Simulation summary

Fe5Al (C2/m) by r2SCAN => formation energy -0.1 eV per atom